Crystal  System  Functional  Remark  Result
Si(100)-(2×1):H (one H per dimer atom)  reaction Si-H* + SiH4 → Si-SiH3* + H2 (ligand exchange on a hydrogen-ended surface), 1.18 nm² cell  HSE06-D3(BJ)//r2SCAN+rVV10  its k-points omit Γ, so the gap may be too wide  computed thin-slab band gap with surface states for the starting surface 2.12 eV; E_HOMO − E_vac of the slab before the reaction step -5.50 eV; E_LUMO of the slab vs. vacuum (before the step) -3.38 eV; computed thin-slab Eg at the TS including surface states 2.13 eV; computed HOMO–LUMO gap of the thin slab after reaction (including surface states, any gaseous by-product removed) 2.13 eV; position of the slab's highest filled level on the vacuum scale following the reaction and release of any volatile product -5.52 eV
α-cristobalite SiO2 cut along the (101) plane and hydroxylated to 4.9 Q³ Si–OH groups per nm²  etch step (*NH)(*O)2SiF + HF(g) + HF(g) → (*NH)(*O)SiF2 + *OH + HF(g) (HF breaking the Si-O back bond, with a second HF as the proton's relay; NH in place of one of the site's O neighbours), 1.63 nm² cell  HSE06-D3(BJ)//r2SCAN+rVV10  -  computed electronic band gap of the thin slab prior to the step, with surface states included 6.91 eV; E_HOMO − E_vac of the slab before reaction -8.25 eV; energy of the lowest unoccupied state of the initial slab, referenced to vacuum -1.34 eV; computed Eg of the thin slab at the TS, surface states included 7.07 eV; computed HOMO–LUMO gap of the thin slab after the step (including surface states, any gaseous product removed) 7.45 eV; highest occupied orbital energy ε_HOMO of the slab relative to E_vac (post-step, any volatile product removed) -8.96 eV